DFT results

## KNaPbHgCl6 (R3)
LAK results
ΔE_mix vs. R3 K2PbHgCl6 and R3 Na2PbHgCl6: 6.570 meV per atom